DFT results

bare copper(111), reaction Ru(EtCp)(dmpd) → C14H19Ru* + H* (by C-H scission; Ru(EtCp)(dmpd) = (2,4-dimethylpentadienyl)(ethylcyclopentadienyl)ruthenium) at a full inhibitor layer of butanethiol (bound by BuSH → C4H9S* + ½ H2; 6.1 per nm²), less one molecule per cell,, A = 1.48 nm², P = 10 Pa by transition-state theory on rev-vdW-DF2//r2SCAN+rVV10 (remark: not checked against measurements; a product has no bond to the surface, and might desorb; an unconfirmed saddle; with estimated vibrations) → log10 k$_{r}$ (reverse reaction, k$_{r}$ in s⁻¹) at 250 °C -5.5
bare tungsten(110), reaction HfCl4 → HfCl3* + Cl* at a full inhibitor layer of octylphosphonic acid (bound by OctPO3H2 → PC8H18O3* + ½ H2; 5.4 per nm²), A = 1.48 nm², P = 10 Pa by transition-state theory on optB88-vdW//r2SCAN+rVV10 (remark: not checked against measurements; a higher saddle may lie on the way; from a constrained structure, not a true saddle; includes a rearrangement of the surface; other bonds change too; the inhibitors move aside, over an unknown barrier; with estimated vibrations) → log10 k$_{r}$ (reverse reaction, k$_{r}$ in s⁻¹) at 250 °C -7.1
clean (100) surface of TiN, reaction C4H4N* + H2 → pyrrole + H* at a full inhibitor layer of pyrrole (bound by pyrrole → C4H4N* + ½ H2; 3.9 per nm²), A = 1.78 nm², P = 10 Pa by transition-state theory on optB88-vdW//r2SCAN+rVV10 (remark: r2SCAN+rVV10 missed its lab check on layers' densities and losses; a lower path may exist) → log10 k$_{r}$ (reverse reaction, k$_{r}$ in s⁻¹) at 250 °C 8.6, log10 of the reactive sticking probability at 250 °C -11.2
non-crystalline HfO$_{2}$ with an areal fluorine density of 6.7 atoms nm⁻², reaction Mo(CO)6 → Mo(CO)5* + CO, A = 1.19 nm², P = 10 Pa by transition-state theory on optB88-vdW//r2SCAN+rVV10 (remark: r2SCAN+rVV10 missed its lab check on sticking probabilities; one patch of a glass that a learned potential made; the slab has a lower form) → log10 k$_{r}$ (reverse reaction, k$_{r}$ in s⁻¹) at 250 °C 9.2, log10 of the reactive sticking probability at 250 °C -9.5
bare Mo(110), reaction CoCp2 → C10H9Co* + H* (by C-H scission; CoCp2 = bis(cyclopentadienyl)cobalt), 1.12 nm² cell, gas at 10 Pa by transition-state theory on optB88-vdW//r2SCAN+rVV10 (remark: r2SCAN+rVV10 missed its lab check on sticking probabilities; crowded by its periodic images) → log10 k$_{r}$ (reverse reaction, k$_{r}$ in s⁻¹) at 250 °C 4.2, log10 of the reactive sticking probability at 250 °C 0.0
clean c-TaN(100), distorted, reaction Ta(NMe2)5 → Ta(NMe2)4* + NMe2* (Ta(NMe2)5 = pentakis(dimethylamido)tantalum) at a full inhibitor layer of bis(dimethylamino)dimethylsilane (bound by SiMe2(NMe2)2 → SiC4H12N* + C2H6N*; 1.3 per nm²), A = 1.54 nm², P = 10 Pa by transition-state theory on optB88-vdW//r2SCAN+rVV10 (remark: not checked against measurements; a product has no bond to the surface, and might desorb; from a constrained structure, not a true saddle; its electronic state is in doubt; the ideal slab's distortion is peculiar to this cell; with estimated vibrations) → log10 k$_{r}$ (reverse reaction, k$_{r}$ in s⁻¹) at 250 °C 3.8
amorphous Si$_{3}$N$_{4}$ with 4.3×10¹⁴ cm⁻² NH$_{2}$ and 4.3×10¹⁴ cm⁻² NH, reaction NH2* + ethanedithiol → C2H5S2* + NH3 (ethanedithiol = 1,2-ethanedithiol), A = 1.16 nm², P = 10 Pa by transition-state theory on HSE06-D3(BJ)//r2SCAN+rVV10 (remark: r2SCAN+rVV10 missed its lab check on sticking probabilities; its edge-sharing tetrahedra may be unusually reactive; one patch of a glass that a learned potential made; the saddle covers only part of the step; the slab has a lower form) → log10 k$_{r}$ (reverse reaction, k$_{r}$ in s⁻¹) at 250 °C 1.9
bare Co(0001), reaction C2H3O2* → C2H3O* + O* at a full inhibitor layer of acetic acid (bound by AcOH → C2H3O2* + ½ H2; 6.8 per nm²), 1.47 nm² cell by transition-state theory on rev-vdW-DF2//r2SCAN+rVV10 (remark: r2SCAN+rVV10 missed its lab check on layers' densities and losses; other bonds change too; the products may lie far above their lowest places; with estimated vibrations) → log10 k$_{r}$ (reverse reaction, k$_{r}$ in s⁻¹) at 250 °C 12.4
bare ruthenium(0001), reaction Ir(acac)3 → C15H20IrO6* + H* (by C-H scission; Ir(acac)3 = tris(acetylacetonato)iridium), A = 1.57 nm², P = 10 Pa by transition-state theory on rev-vdW-DF2//r2SCAN+rVV10 (remark: this method missed its lab check on sticking probabilities) → log10 k$_{r}$ (reverse reaction, k$_{r}$ in s⁻¹) at 250 °C 5.5, log10 of the reactive sticking probability at 250 °C 0.0